Sc4SSe5 (space group C2/m)
functional: r²SCAN
lattice constant a: 16.61 Å
lattice constant b: 3.819 Å
lattice constant c: 7.735 Å

monoclinic Ti-In compound Ti$_{5}$In$_{2}$ (space group C2/m, No. 12)
functional: r²SCAN
lattice constant a: 9.828 Å
lattice constant b: 3.901 Å
lattice constant c: 6.675 Å

rhombohedral lanthanum lead tin oxide La$_{2}$PbSnO$_{6}$ (space group R3, No. 146)
functional: r²SCAN
lattice constant a: 6.019 Å
lattice constant c: 15.52 Å

monoclinic SnSi$_{5}$Ge$_{6}$ (space group P2, No. 3)
functional: r²SCAN
lattice constant a: 5.637 Å
lattice constant b: 5.638 Å
lattice constant c: 8.905 Å

TaTe4 (space group C2/c)
functional: r²SCAN
lattice constant a: 9.355 Å
lattice constant b: 9.370 Å
lattice constant c: 6.926 Å

YMn2PN (space group Cmcm), La substituting for Y, 1 in 6
functional: PBEsol
remark: doubtful
lattice constant a: 3.602 Å
lattice constant b: 10.36 Å
lattice constant c: 6.697 Å
mean distance from the doped site to its 4 nearest neighbours: 2.577 Å
change in volume per atom: 1.888 %

cubic Sc-Zr-Ga compound ScZrGa$_{4}$ (space group F-43m, No. 216), W$_\text{Zr}$, 1 in every 4 substituted
functional: r²SCAN
lattice constant a: 7.374 Å
mean distance from the doped site to its 16 nearest neighbours: 3.068 Å
change in volume per atom: -2.144 %

PdNiGe2 (space group P21/m)
functional: r²SCAN
lattice constant a: 5.544 Å
lattice constant b: 3.517 Å
lattice constant c: 6.051 Å
β of the conventional cell: 90.22 °

TaFe3 (space group Pm-3m)
functional: PBEsol
lattice constant a: 3.627 Å
density: 12.13 g/cm³
mean distance to the nearest neighbour: 2.564 Å
mean distance from Ta to its 12 nearest neighbours: 2.564 Å

hexagonal Sc-Zn-Al compound Sc$_{2}$ZnAl$_{3}$ (space group P6$_{3}$/mmc, No. 194), Sn$_\text{Zn}$, 1 in every 6 substituted
functional: r²SCAN
lattice constant a: 5.351 Å
lattice constant c: 8.640 Å
mean distance from the doped site to its 6 nearest neighbours: 2.803 Å
change in volume per atom: 1.557 %

orthorhombic Y-Pd-Ga compound YPdGa$_{2}$ (space group Cmcm, No. 63)
functional: r²SCAN
lattice constant a: 4.402 Å
lattice constant b: 10.12 Å
lattice constant c: 6.584 Å

cubic barium tin nitride Ba$_{3}$SnN (space group Pm-3m, No. 221), Ge$_\text{Sn}$, 1 in every 8 substituted
functional: r²SCAN
lattice constant a: 5.524 Å
mean distance from the doped site to its 12 nearest neighbours: 3.874 Å
change in volume per atom: -0.541 %